Simulation summary

MS-B86bl run on La₂PdNiSb₂ in P6̄m2, (112̄0) slab, 9.0 Å thick film finished: IP = 3.65 eV
HSE06 run on RbSb in P2₁/c, (010) slab, 17.9 Å thick film finished: theoretical VBM–CBM gap = 0.00 eV [lab value: bulk RbSb (P212121): band gap 0.88 eV]
MS0 run on SrAuZnSi₂ in I4̄m2, neutral vacancy on the Sr sublattice, 25-atom simulation cell finished: density of states N(E) averaged over approximately EF ± 0.4 eV = 0.273 states/eV per atom
HSE06 run on Sn₃Ge₃Si in P1, neutral vacancy on the Ge sublattice (site 1 of 6), relative to the pure elements, supercell of 42 atoms (remark: doubtful: it includes the strain energy of another functional's geometry) finished: ΔEf = 2.30 eV
r2SCAN run on Ca₂CoNiN₂ in Pmmm, Fe at the Co position, substituted fraction x = 1/4 (remark: doubtful: the cells may be in different spin or electronic states, so their differences needn't come from the stated change) finished: density of states N(E) averaged over approximately EF ± 0.4 eV = 0.369 states/eV per atom
PBEsol run on LaYCo2 in C2 (remark: doubtful: it relaxed to a cell whose proportions differ from the given one's by over 8%) finished: density of states N(E) averaged over approximately EF ± 0.4 eV = 1.184 states/eV per atom
LDA run on TiCrC in R3m finished: density of states N(E) averaged over approximately EF ± 0.2 eV = 0.872 states/eV per atom, Fermi velocity averaged over the Fermi surface = 2.295 10⁵ m/s
r2SCAN run on Sr₃Au₂Sn in P4/mmm, (101) slab, 14.4 Å thick film finished: work function φ = 3.14 eV
PBEsol run on NbW₄ in C2/m, (100) slab, 19.4 Å thick film finished: E_surf = 3.82 J/m²
PBEsol run on TaZn₃ in P6₃/mmc, (101̄0) slab, 11.9 Å thick film finished: density of states N(E) averaged over approximately EF ± 0.2 eV = 0.457 states/eV per atom
r2SCAN run on YInV2O8 in I-4m2 finished: ΔHf = -2.75 eV/atom
PBEsol run on Sr6Co2C6P5N in Pm finished: V/N = 20.4 Å³/atom
PBEsol run on CV2 in P-3m1, In substituting for V, 1 in 18 finished: substitution energy E_sub = 3.32 eV
LDA run on Co₄AgSe₈ in I4̄m2 finished: density of states N(E) averaged over approximately EF ± 0.4 eV = 0.651 states/eV per atom
HSE06+D3(BJ) run on W₆PCl₁₇ in Imm2, neutral vacancy on the W sublattice (8-fold site), 24-atom simulation cell finished: theoretical maximum gap around the Fermi energy = 0.706 eV, theoretical HOMO-LUMO gap = 0.706 eV, net spin magnetic moment per cell = 0.000 μB, highest spin moment of any atom = 0.633 μB
LDA+SOC run on Pt₅PbSi in P4/mmm, Al at the Si position, substituted fraction x = 1/4 finished: density of states N(E) averaged over approximately EF ± 0.4 eV = 0.324 states/eV per atom
PET-OMat-S (machine-learned potential) run on Nb₃N in Pnma finished: ΔHf = -0.60 eV/atom
HSE06 run on IrNi₅ in Amm2, (010) slab, 6.4 Å thick film (remark: doubtful: the k-mesh, or the interpolation on it, may be too coarse) finished: work function φ = 4.21 eV
PBEsol+D3(BJ) run on CdSnGeO₅ in C2/c, neutral vacancy on the Sn sublattice, relative to the pure elements, supercell of 32 atoms (remark: doubtful: it includes the strain energy of another functional's geometry) finished: ΔEf = 11.56 eV
r2SCAN run on Sc2InN in R-3m, neutral Sc vacancy, 28-atom cell, from the pure elements finished: ΔEf = 3.26 eV
PBEsol run on Co6Ni3Cu in Amm2 (remark: without LO-TO splitting) finished: highest Γ-point phonon frequency = 304 cm^-1
PET-MAD-S 1.6 (machine-learned potential) run on AgZn₄ in C2/m, (001) slab, 11.0 Å thick film finished: E_surf = 0.95 J/m²
rev-vdW-DF2 run on Sr₂Ir₃AgSn₄ in P4̄m2, neutral vacancy on the Sn sublattice (site 2 of 3), 30-atom simulation cell finished: density of states N(E) averaged over approximately EF ± 0.4 eV = 0.617 states/eV per atom
PET-OMat-S (machine-learned potential) run on GaAl3As4 in R3m, neutral Ga-on-Al antisite (site 1 of 3), under -2% of biaxial strain in the (0001) plane ({111} on the underlying cubic axes), 32-atom cell, from the pure elements finished: ΔEf = 0.31 eV
LDA run on MoGeSi in P4/nmm, (100) slab, 3.4 Å thick film (remark: doubtful: it includes the strain energy of another functional's geometry) finished: E_surf = 2.21 J/m²
PET-OMat-S (machine-learned potential) run on ordered Cd₀.₅Mg₀.₃₇₅Zn₀.₁₂₅S₀.₂₅Te₀.₇₅ in Cm finished: ΔHf = -0.68 eV/atom
PET-MAD-S 1.6 (machine-learned potential) run on Nb₃Cu₂ in I4/mmm finished: frequency of the lowest Γ-point optical mode (negative values denote imaginary frequencies) = 96.66 cm^-1
r2SCAN run on ScTiNi in Pnma, Ta substituting for Sc, 1 in 8 finished: density of states N(E) averaged over approximately EF ± 0.4 eV = 0.725 states/eV per atom
PBEsol+DMFT run on NiCu2Sn4 in C2/m finished: maximum long-time d-shell magnetic moment in the paramagnetic phase = 0.023 μB, maximum instantaneous local moment of a d shell = 0.945 μB, quasiparticle mass renormalization = 1.068
PBEsol run on MoIr₈, slab cut parallel to the (100) plane, around 8 Å thick, {110} surface in the parent cubic setting finished: unit-cell parameter a = 3.834 angstrom, cell parameter along the b axis = 8.147 angstrom, average nearest-neighbor distance ⟨dNN⟩ = 2.602 angstrom, geometric thickness (center to center of the outermost atoms) = 6.573 angstrom
r2SCAN+SOC run on V₆RhPd in Pm3̄, neutral vacancy on the Rh sublattice, relative to the pure elements, supercell of 32 atoms (remark: doubtful: it includes the strain energy of another functional's geometry) finished: ΔEf = 4.73 eV
r2SCAN run on Ti₃Co in Cmcm, neutral O interstitial, Co-rich limit, 24-atom supercell finished: ΔEf = -3.80 eV